## AlAsB2PSb (space group Cm)
r2SCAN results
hole mass (harmonic mean over directions): 0.270 m_e
highest zone-centre vibration of the computed cell: 680.5 cm⁻¹
energy of mixing from AlB2P2Sb and AlB2As2Sb in the P3m1 structure: 0.844 meV/atom